Calculated properties

## cubic BAs, substitutional Ge on the B site, most stable configuration of each charge state
DFT (r2SCAN) results
remark: not checked against measurements
relaxation volume (charge +1, Fermi level at the valence band top): 16.4 Å³
relaxation volume (charge +1, Fermi level at the conduction band bottom): 15.3 Å³
slope of the formation energy with tensile biaxial strain in the (001) plane (charge +1, Fermi level at the valence band top): -222 meV/%
slope of the formation energy with tensile strain under uniaxial stress along [110] (charge +1, Fermi level at the valence band top): -109 meV/%

## amorphous Ga-Zn-O with Ga:Zn = 2:1, Ga atom (neighbours O at 1.83, 1.83, 1.85 and 1.89 Å; nearest metal Ga at 2.85 Å; 3.35 Å from the defect) at interstitial H (charge +1; as a hydroxyl; nearest metals Zn at 2.4 Å, Ga at 2.5 Å, Ga at 2.8 Å, Ga at 2.8 Å and Ga at 2.9 Å)
HSE06 on r²SCAN geometries results
remark: such values missed their lab check; a learned potential made the glass; includes a lasting rearrangement of the glass
quadrupole coupling C_Q of ⁷¹Ga: 16.9 MHz
field-gradient asymmetry η: 0.84

## bare GaAs(110) surface, C atom (in C2H6Al; bonded to 3 H and Al; C-Al 1.97 Å) of the adsorbed product of the step AlMe3 → AlMe2* + Me*, surface coverage 0.74 nm⁻²
HSE06 ΔSCF on r²SCAN+rVV10 geometries results
remark: not checked against measurements; the product may have lower forms
core-level C 1s binding-energy shift (relative to C bonded to 3 H and Al in gaseous AlMe3): -1.11 eV

## bixbyite Y2O3, substitutional Al on the Y site adjacent to substitutional F on the O site, charge +1, on the Y site with 6 O at 2.25 to 2.33 Å, atom: F with 3 Y at 2.25 to 2.31 Å, 3 O at 2.77 to 2.86 Å and 1 Al at 2.91 Å, part of the defect
PBEsol ΔSCF on r²SCAN geometries results
remark: such values missed their lab check, which had only other elements
core-level F 1s binding-energy shift (relative to F on O's site at charge +1): -0.45 eV

## amorphous In-Zn-O with In:Zn = 1:2, O atom (bonded to 2 In and 2 Zn; 3.60 Å from the defect) at interstitial H (charge +1; as a hydroxyl; nearest metals Zn at 2.4 Å, Zn at 2.4 Å, Zn at 2.5 Å, Zn at 2.6 Å and In at 2.8 Å)
DFT (r2SCAN) results
remark: such values missed their lab check; a learned potential made the glass
quadrupole coupling C_Q of ¹⁷O: -1.78 MHz
field-gradient asymmetry η: 0.57

## Al7BN8 in Cm, Ba on Al's site, an ordered alloy, on the 4b site with 4 N neighbours at a mean 1.90 Å
DFT (r2SCAN) results
remark: a lower state may be missing; the spin is unsure
unpaired electrons (charge +3): 2
unpaired electrons (charge 0): 1
unpaired electrons (charge -1): 0.0
local moment on the Ba atom (charge +3, in its PAW sphere): 0.01 μB

## diffusion of the Si self-interstitial along the coincidence interface of tetragonal MoSi2(110) with Ru(0001), heterointerface cell of 7:19 surface cells at 4.2°, Ru lattice strained to fit by 1.6% and 1.3%
RPBE results
remark: the same calculation in r2SCAN missed its lab check; an idealized interface; metastable, as the host can rebuild around the defect; the defect probably lies lower away from the interface
migration barrier in the easiest direction minus the bulk's, plus the segregation energy: -2.11 eV

## a-HfO2 with 6.7 F/nm², ligand transfer F* + AlCl3 → Cl* + AlFCl2, which hands Cl to a top Hf atom (originally bonded to 5 F and 1 O), 1.19 nm² supercell
ωB97M-V//r²SCAN+rVV10 results
remark: r2SCAN+rVV10 missed its lab check on barriers; a higher saddle may lie on the way; one patch of a glass that a learned potential made; the barrier may be largely the molecule's release from another site; the saddle may be that of another motion; the surface is metastable, as it has a lower form
activation barrier (from the adsorbed state): 0.57 eV
transition-state energy (relative to the separated reactants): -1.73 eV
reverse barrier (from the adsorbed products): 0.28 eV
overall barrier (largest rise from any state to a later one, desorption included): 2.29 eV

## bare Al(100) following bromine adsorption, 0.8 × 10¹⁴ cm⁻² Br added, removal of one surface atom as Al(g), 1.27 nm² supercell
RPBE//r²SCAN+rVV10 results
remark: not checked against measurements; an upper bound
removal energy (at the easiest site found, with any ligands taken from the surface): 3.30 eV

## elementary step (CH3)3CNH2* ⟶ CH3C(CH2)(CH3)NH2* + H* on a Ru(0001) surface precovered with 1,5-cyclooctadiene at 1.3 nm⁻², 1.59 nm² cell, cod: 1,5-cyclooctadiene
harmonic transition-state theory on rev-vdW-DF2 results
remark: this method missed its lab check on clean surfaces' barriers; any barrier to entering the layer is left out; may be too fast, as any rise to the separated fragments isn't counted
log10 of the reaction probability per collision from the gas (300 °C, if the layer doesn't block it): -0.1

## amorphous Al2SiO5, one Kr atom, at one cell's lowest site, centred 2.55 Å from the nearest atom of the undisturbed glass, closest contact Kr to O 2.78 Å, at rest
r²SCAN+rVV10 results
remark: a learned potential made the glass
Bader charge of Kr: 0.01 e
largest displacement of an atom of the glass: 0.24 Å
strain energy of the glass: 0.20 eV

## gaseous OsI, name: osmium monoiodide
binary-encounter-Bethe (BEB) theory on G0W0 levels//ωB97X-D3(BJ) results
remark: not checked against measurements
total electron-impact ionization cross section at 50 eV: 13.3 Å²
total electron-impact ionization cross section at 70 eV: 13.2 Å²
total electron-impact ionization cross section at 100 eV: 12.2 Å²
total electron-impact ionization cross section at 200 eV: 9.17 Å²
total electron-impact ionization cross section at 500 eV: 5.18 Å²
total electron-impact ionization cross section at 1000 eV: 3.09 Å²

## β-Si3N4(0001) slab covered with 6.0 Cl/nm² and 6.0 NH/nm², etch step (*N)2(*NH)SiCl + HF(g) + HF(g) → (*N)(*NH)SiClF + *NH + HF(g) (HF breaking the Si-N back bond (to *N), with a second HF as the proton's relay), cell area 1.50 nm²
RPBE//r²SCAN+rVV10 results
remark: r2SCAN+rVV10 missed its lab check on barriers; a higher saddle may lie on the way; the saddle covers only a later part of the step; the saddle covers only part of the step
reverse barrier (from the adsorbed products): 2.01 eV

## shorted FeCAP made of (001)-oriented Pca21 Hf0.5Zr0.5O2 and (111)-oriented, tantalum-terminated TaN electrodes, 8 cation planes thick, ordered alloy, rock-salt TaN strained to fit the film, abrupt single-domain model, polarization counted from cubic fluorite, with 1/2 O removed and 1/2 N added for each outermost cation at its top interface, polarized toward the top interface, planes counted from the interface that the polarization points away from
r²SCAN+rVV10 results
remark: not checked against measurements; an electrode reconstructed
density of states at the Fermi level in cation plane 1: 0.27 per eV per cation
density of states at the Fermi level in cation plane 2: 0.015 per eV per cation
density of states at the Fermi level in cation plane 3: 0.0019 per eV per cation
density of states at the Fermi level in cation plane 4: 0.00067 per eV per cation
density of states at the Fermi level in cation plane 5: 0.0032 per eV per cation
density of states at the Fermi level in cation plane 6: 0.033 per eV per cation

## wurtzite AlN in No. 186, substitutional Ca on the Al site adjacent to substitutional Ca on the Al site, charge +1, spin 3/2, about C1 symmetry, nucleus: N with 2 Al at 1.85 to 1.86 Å and 2 Ca at 2.22 to 2.28 Å, with the most spin
PBEsol on HSE06 geometries results
remark: the ground state is unsure
isotropic ¹⁴N hyperfine coupling a: 3.76 MHz
axial ¹⁴N hyperfine coupling b (A∥ = a + 2b): 8.77 MHz
quadrupole coupling eQVzz/h of ¹⁴N: 4.34 MHz
net spin on the atom (in its Voronoi cell): 0.614 electrons

## MgZn3Se4 in P-43m, Ir on Zn's site, an ordered alloy, with the pure elements as reservoirs
r²SCAN with HSE06 band edges results
remark: not checked against measurements
formation energy with Fermi level in mid gap: 3.62 eV
most stable charge with Fermi level in mid gap: 0.00 e